Formula	Case	Theory	Remark	Result
amorphous In-Ga-O with In:Ga = 1:5	O atom (bonded to 1 In and 3 Ga; to 1 In and 2 Ga without the defect; 3.96 Å from the defect) at interstitial H (charge -1; as H on metal; nearest metals Ga at 1.5 Å, Ga at 2.6 Å, Ga at 2.7 Å, In at 2.8 Å and Ga at 3.1 Å)	DFT (r2SCAN)	not checked against measurements; a learned potential made the glass; usually not the lowest form at this charge; includes a lasting rearrangement of the glass; without the cell's charged background, about 0.2 eV higher per unit of positive charge; with the core hole its sign may differ	initial-state contribution to the O 1s binding energy shift from the average over O atoms in the defect-free film 0.22 eV; O 1s binding energy shift in the initial-state approximation, relative to the same atom without the defect 0.31 eV
amorphous indium gallium zinc oxide with an atomic ratio of In:Ga:Zn = 2:3:1	O atom (neighbours Ga at 1.81 Å (which has 4 O), Ga at 1.97 Å (6 O), In at 2.16 Å (6 O)), defect-free quenched configuration #4	DFT (r2SCAN)	not checked against measurements; a learned potential made the glass	initial-state contribution to the O 1s binding energy shift from the average over O atoms in the defect-free film -0.53 eV
amorphous In-Zn oxide (In:Zn = 1:2)	O atom (bonded to 1 In and 3 Zn; 3.14 Å from the defect) at an O vacancy holding one H (charge +1; as H on metal; the missing O was bonded to 5 Zn; nearest metals Zn at 1.9 Å, Zn at 2.0 Å, Zn at 2.1 Å, Zn at 2.4 Å and Zn at 2.5 Å)	DFT (r2SCAN)	not checked against measurements; a learned potential made the glass; without the cell's charged background, about 0.2 eV higher per unit of positive charge; with the core hole its sign may differ	initial-state contribution to the O 1s binding energy shift from the average over O atoms in the defect-free film -0.37 eV; O 1s binding energy shift in the initial-state approximation, relative to the same atom without the defect -0.29 eV
amorphous indium gallium zinc oxide with an atomic ratio of In:Ga:Zn = 1:4:1	O atom (bonded to 2 Ga and 2 Zn; 2.59 Å from the defect) at an O vacancy holding one H (charge -1; as H on metal; the missing O was bonded to 2 Ga and 1 Zn; nearest metals Ga at 1.5 Å, Ga at 1.5 Å, Zn at 2.1 Å, Zn at 3.5 Å and Zn at 3.6 Å)	DFT (r2SCAN)	not checked against measurements; a learned potential made the glass; metals trap two of the electrons, and in HSE06 such forms are almost never as stable as charge +1; without the cell's charged background, about 0.2 eV higher per unit of positive charge; with the core hole its sign may differ	initial-state contribution to the O 1s binding energy shift from the average over O atoms in the defect-free film 0.01 eV; O 1s binding energy shift in the initial-state approximation, relative to the same atom without the defect -0.06 eV
amorphous indium gallium zinc oxide with an atomic ratio of In:Ga:Zn = 2:1:2	O atom (bonded to 2 In and 1 Zn; 2.79 Å from the defect) at an O vacancy with one H 2.1 Å away (charge -1; as H on metal; the missing O was bonded to 3 In and 1 Zn; the metals nearest to the vacant site are Zn at 1.7 Å, In at 1.7 Å, In at 2.1 Å, In at 2.6 Å and Zn at 3.6 Å)	DFT (r2SCAN)	not checked against measurements; a learned potential made the glass; it may ionize in a larger cell; metals trap two of the electrons, and in HSE06 such forms are almost never as stable as charge +1; without the cell's charged background, about 0.2 eV higher per unit of positive charge; with the core hole its sign may differ	initial-state contribution to the O 1s binding energy shift from the average over O atoms in the defect-free film -0.31 eV; O 1s binding energy shift in the initial-state approximation, relative to the same atom without the defect -0.01 eV
amorphous In-Ga-Zn oxide (In:Ga:Zn = 2:1:1)	O atom (bonded to 3 In and 1 Zn; to 2 In and 1 Zn without the defect; 2.90 Å from the defect) at interstitial H (charge -1; as H on metal; nearest metals In at 1.8 Å, In at 2.7 Å, Zn at 2.8 Å, Zn at 2.9 Å and Zn at 3.5 Å)	DFT (r2SCAN)	not checked against measurements; a learned potential made the glass; usually not the lowest form at this charge; without the cell's charged background, about 0.2 eV higher per unit of positive charge; with the core hole its sign may differ	initial-state contribution to the O 1s binding energy shift from the average over O atoms in the defect-free film -0.10 eV; O 1s binding energy shift in the initial-state approximation, relative to the same atom without the defect 0.23 eV
amorphous Ga-Zn oxide (Ga:Zn = 1:1)	O atom (bonded to 2 Ga and 1 Zn; 1.93 Å from the defect) at an O vacancy (charge +2; the missing O was bonded to 1 Ga and 3 Zn; nearest metals Ga at 2.2 Å, Zn at 2.7 Å, Zn at 2.8 Å, Zn at 2.8 Å and Zn at 3.1 Å)	DFT (r2SCAN)	not checked against measurements; a learned potential made the glass; includes a lasting rearrangement of the glass; without the cell's charged background, about 0.2 eV higher per unit of positive charge; with the core hole its sign may differ	initial-state contribution to the O 1s binding energy shift from the average over O atoms in the defect-free film 0.56 eV; O 1s binding energy shift in the initial-state approximation, relative to the same atom without the defect 0.66 eV
amorphous indium gallium zinc oxide with an atomic ratio of In:Ga:Zn = 4:1:1	O atom (bonded to 2 In and 1 Ga; 3.28 Å from the defect) at an O vacancy (charge 0; the missing O was bonded to 2 In, 1 Ga and 1 Zn; nearest metals Zn at 1.7 Å, Ga at 1.7 Å, In at 2.4 Å, In at 2.4 Å and Ga at 3.3 Å)	DFT (r2SCAN)	not checked against measurements; a learned potential made the glass; with the core hole its sign may differ	initial-state contribution to the O 1s binding energy shift from the average over O atoms in the defect-free film 0.00 eV; O 1s binding energy shift in the initial-state approximation, relative to the same atom without the defect 0.08 eV
amorphous In-Ga oxide (In:Ga = 1:2)	O atom (bonded to 1 In and 2 Ga; 2.84 Å from the defect) at interstitial H (charge -1; as H on metal; nearest metals In at 1.7 Å, In at 2.3 Å, Ga at 3.0 Å, In at 3.1 Å and Ga at 3.1 Å)	DFT (r2SCAN)	not checked against measurements; a learned potential made the glass; usually not the lowest form at this charge; without the cell's charged background, about 0.2 eV higher per unit of positive charge; with the core hole its sign may differ	initial-state contribution to the O 1s binding energy shift from the average over O atoms in the defect-free film -0.32 eV; O 1s binding energy shift in the initial-state approximation, relative to the same atom without the defect -0.23 eV
amorphous indium gallium zinc oxide with an atomic ratio of In:Ga:Zn = 4:2:3	O atom (bonded to 2 Ga and 1 Zn; 2.67 Å from the defect) at an O vacancy with one H 2.8 Å away (charge -1; as H on metal; the missing O was bonded to 3 In; the metals nearest to the vacant site are In at 1.9 Å, In at 2.0 Å, In at 2.5 Å, In at 3.1 Å and In at 3.2 Å)	DFT (r2SCAN)	not checked against measurements; a learned potential made the glass; metals trap two of the electrons, and in HSE06 such forms are almost never as stable as charge +1; without the cell's charged background, about 0.2 eV higher per unit of positive charge; with the core hole its sign may differ	initial-state contribution to the O 1s binding energy shift from the average over O atoms in the defect-free film 0.24 eV; O 1s binding energy shift in the initial-state approximation, relative to the same atom without the defect -0.12 eV
amorphous Ga-Zn-O with Ga:Zn = 1:2	O atom (bonded to 2 Ga and 1 Zn; 3.22 Å from the defect) at an O vacancy (charge 0; the missing O was bonded to 1 Ga and 2 Zn; nearest metals Zn at 1.3 Å, Ga at 1.6 Å, Zn at 2.2 Å, Zn at 3.4 Å and Ga at 3.4 Å)	DFT (r2SCAN)	not checked against measurements; a learned potential made the glass; with the core hole its sign may differ	initial-state contribution to the O 1s binding energy shift from the average over O atoms in the defect-free film -0.01 eV; O 1s binding energy shift in the initial-state approximation, relative to the same atom without the defect -0.08 eV
amorphous indium gallium zinc oxide with an atomic ratio of In:Ga:Zn = 2:1:3	O atom (bonded to 3 In and 1 Zn; 3.86 Å from the defect) at interstitial H (charge -1; as H on metal; nearest metals Zn at 1.9 Å, In at 1.9 Å, Zn at 2.1 Å, Zn at 2.2 Å and In at 3.4 Å)	DFT (r2SCAN)	not checked against measurements; a learned potential made the glass; usually not the lowest form at this charge; includes a lasting rearrangement of the glass; without the cell's charged background, about 0.2 eV higher per unit of positive charge; with the core hole its sign may differ	initial-state contribution to the O 1s binding energy shift from the average over O atoms in the defect-free film -0.35 eV; O 1s binding energy shift in the initial-state approximation, relative to the same atom without the defect 0.01 eV
amorphous In-Zn-O with In:Zn = 5:1	O atom (bonded to 3 In and 1 Zn; 3.64 Å from the defect) at an O vacancy holding one H (charge +1; as H on metal; the missing O was bonded to 3 In; nearest metals In at 2.0 Å, In at 2.3 Å, In at 2.3 Å, Zn at 3.0 Å and In at 3.4 Å)	DFT (r2SCAN)	not checked against measurements; a learned potential made the glass; without the cell's charged background, about 0.2 eV higher per unit of positive charge; with the core hole its sign may differ	initial-state contribution to the O 1s binding energy shift from the average over O atoms in the defect-free film 0.65 eV; O 1s binding energy shift in the initial-state approximation, relative to the same atom without the defect 0.06 eV
amorphous In-Ga-O with In:Ga = 2:1	O atom (bonded to 4 In; 2.97 Å from the defect) at an O vacancy holding one H (charge -1; as H on metal; the missing O was bonded to 2 In and 1 Ga; nearest metals Ga at 1.6 Å, In at 1.9 Å, In at 2.4 Å, In at 3.1 Å and Ga at 3.1 Å)	DFT (r2SCAN)	not checked against measurements; a learned potential made the glass; metals trap two of the electrons, and in HSE06 such forms are almost never as stable as charge +1; without the cell's charged background, about 0.2 eV higher per unit of positive charge; with the core hole its sign may differ	initial-state contribution to the O 1s binding energy shift from the average over O atoms in the defect-free film 0.02 eV; O 1s binding energy shift in the initial-state approximation, relative to the same atom without the defect -0.03 eV
amorphous Ga-Zn-O with Ga:Zn = 2:1	O atom (bonded to 2 Ga and 1 Zn; 2.80 Å from the defect) at an O vacancy (charge +2; the missing O was bonded to 3 Ga and 1 Zn; nearest metals Ga at 2.4 Å, Ga at 2.4 Å, Ga at 2.5 Å, Zn at 2.7 Å and Zn at 3.0 Å)	DFT (r2SCAN)	not checked against measurements; a learned potential made the glass; includes a lasting rearrangement of the glass; without the cell's charged background, about 0.2 eV higher per unit of positive charge; with the core hole its sign may differ	initial-state contribution to the O 1s binding energy shift from the average over O atoms in the defect-free film 0.68 eV; O 1s binding energy shift in the initial-state approximation, relative to the same atom without the defect 0.72 eV
amorphous In-Zn oxide (In:Zn = 1:5)	O atom (bonded to 1 In and 3 Zn; 3.11 Å from the defect) at an O vacancy holding one H (charge +1; as H on metal; the missing O was bonded to 4 Zn; nearest metals Zn at 1.9 Å, Zn at 1.9 Å, Zn at 2.1 Å, Zn at 2.6 Å and Zn at 3.2 Å)	DFT (r2SCAN)	not checked against measurements; a learned potential made the glass; without the cell's charged background, about 0.2 eV higher per unit of positive charge; with the core hole its sign may differ	initial-state contribution to the O 1s binding energy shift from the average over O atoms in the defect-free film 0.14 eV; O 1s binding energy shift in the initial-state approximation, relative to the same atom without the defect 0.22 eV
amorphous Ga-Zn-O with Ga:Zn = 1:5	O atom (bonded to 1 Ga and 2 Zn; to 1 Ga and 3 Zn without the defect; 2.50 Å from the defect) at an O vacancy (charge +2; the missing O was bonded to 2 Ga and 1 Zn; nearest metals Ga at 1.9 Å, Zn at 2.2 Å, Zn at 3.3 Å, Zn at 3.5 Å and Zn at 3.5 Å)	DFT (r2SCAN)	not checked against measurements; a learned potential made the glass; includes a lasting rearrangement of the glass; without the cell's charged background, about 0.2 eV higher per unit of positive charge; with the core hole its sign may differ	initial-state contribution to the O 1s binding energy shift from the average over O atoms in the defect-free film 0.16 eV; O 1s binding energy shift in the initial-state approximation, relative to the same atom without the defect -0.06 eV
amorphous indium gallium zinc oxide with an atomic ratio of In:Ga:Zn = 3:1:1	O atom (bonded to 4 In; 2.78 Å from the defect) at an O vacancy with one H 2.1 Å away (charge -1; as H on metal; the missing O was bonded to 1 In and 3 Zn; the metals nearest to the vacant site are Zn at 1.6 Å, Zn at 1.9 Å, In at 2.0 Å, Zn at 2.7 Å and Zn at 3.3 Å)	DFT (r2SCAN)	not checked against measurements; a learned potential made the glass; it may ionize in a larger cell; metals trap two of the electrons, and in HSE06 such forms are almost never as stable as charge +1; without the cell's charged background, about 0.2 eV higher per unit of positive charge; with the core hole its sign may differ	initial-state contribution to the O 1s binding energy shift from the average over O atoms in the defect-free film 0.20 eV; O 1s binding energy shift in the initial-state approximation, relative to the same atom without the defect -0.15 eV
amorphous In-Zn-O with In:Zn = 1:1	O atom (bonded to 2 In and 1 Zn; to 3 In and 1 Zn without the defect; 3.34 Å from the defect) at interstitial H (charge -1; as a hydroxyl; nearest metals Zn at 2.3 Å, Zn at 2.5 Å, In at 2.8 Å, Zn at 3.3 Å and In at 3.3 Å)	DFT (r2SCAN)	not checked against measurements; a learned potential made the glass; it may ionize in a larger cell; metals trap two of the electrons, and in HSE06 such forms are almost never as stable as charge +1; without the cell's charged background, about 0.2 eV higher per unit of positive charge; with the core hole its sign may differ	initial-state contribution to the O 1s binding energy shift from the average over O atoms in the defect-free film -0.13 eV; O 1s binding energy shift in the initial-state approximation, relative to the same atom without the defect -0.59 eV
amorphous indium gallium zinc oxide with an atomic ratio of In:Ga:Zn = 1:3:2	O atom (bonded to 3 Ga and 1 Zn; 2.65 Å from the defect) at an O vacancy holding two H (charge +2; as one H on metal and a hydroxyl; the missing O was bonded to 1 Ga and 3 Zn; nearest metals Zn at 1.8 Å, Zn at 1.9 Å, Ga at 2.2 Å, Zn at 2.9 Å and Ga at 3.3 Å)	DFT (r2SCAN)	not checked against measurements; a learned potential made the glass; without the cell's charged background, about 0.2 eV higher per unit of positive charge; with the core hole its sign may differ	initial-state contribution to the O 1s binding energy shift from the average over O atoms in the defect-free film 0.25 eV; O 1s binding energy shift in the initial-state approximation, relative to the same atom without the defect -0.02 eV
amorphous Ga-Zn oxide (Ga:Zn = 5:1)	O atom (bonded to 2 Ga and 1 Zn; 3.37 Å from the defect) at interstitial H (charge +1; as a hydroxyl; nearest metals Ga at 2.4 Å, Ga at 2.4 Å, Ga at 2.8 Å, Zn at 2.9 Å and Ga at 3.0 Å)	DFT (r2SCAN)	not checked against measurements; a learned potential made the glass; without the cell's charged background, about 0.2 eV higher per unit of positive charge; with the core hole its sign may differ	initial-state contribution to the O 1s binding energy shift from the average over O atoms in the defect-free film -0.01 eV; O 1s binding energy shift in the initial-state approximation, relative to the same atom without the defect 0.03 eV
a-InGaZnO₄ (cooling rate 3 K/ps)	O atom (bonded to 2 In and 1 Ga; 3.10 Å from the defect) at an O vacancy holding one H (charge -1; as H on metal; the missing O was bonded to 2 In and 2 Zn; nearest metals In at 1.7 Å, Zn at 1.9 Å, In at 2.1 Å, Zn at 2.4 Å and Ga at 3.4 Å)	DFT (r2SCAN)	not checked against measurements; a learned potential made the glass; it may ionize in a larger cell; metals trap two of the electrons, and in HSE06 such forms are almost never as stable as charge +1; without the cell's charged background, about 0.2 eV higher per unit of positive charge; with the core hole its sign may differ	initial-state contribution to the O 1s binding energy shift from the average over O atoms in the defect-free film -0.12 eV; O 1s binding energy shift in the initial-state approximation, relative to the same atom without the defect -0.18 eV
amorphous indium gallium zinc oxide with an atomic ratio of In:Ga:Zn = 1:1:2	O atom (bonded to 1 In, 1 Ga and 1 Zn; 2.97 Å from the defect) at an O vacancy holding two H (charge +2; as one H on metal and a hydroxyl; the missing O was bonded to 1 In, 1 Ga and 2 Zn; nearest metals Zn at 2.0 Å, Zn at 2.0 Å, In at 2.2 Å, Ga at 2.4 Å and Zn at 3.4 Å)	DFT (r2SCAN)	not checked against measurements; a learned potential made the glass; without the cell's charged background, about 0.2 eV higher per unit of positive charge; with the core hole its sign may differ	initial-state contribution to the O 1s binding energy shift from the average over O atoms in the defect-free film 0.07 eV; O 1s binding energy shift in the initial-state approximation, relative to the same atom without the defect 0.32 eV
amorphous In-Ga-Zn oxide (In:Ga:Zn = 3:1:2)	O atom (bonded to 3 In and 1 Ga; to 2 In and 1 Ga without the defect; 2.80 Å from the defect) at an O vacancy (charge 0; the missing O was bonded to 4 In; nearest metals In at 2.0 Å, In at 2.1 Å, In at 2.2 Å, In at 2.6 Å and Ga at 3.5 Å)	DFT (r2SCAN)	not checked against measurements; a learned potential made the glass; includes a lasting rearrangement of the glass; with the core hole its sign may differ	initial-state contribution to the O 1s binding energy shift from the average over O atoms in the defect-free film 0.10 eV; O 1s binding energy shift in the initial-state approximation, relative to the same atom without the defect 0.05 eV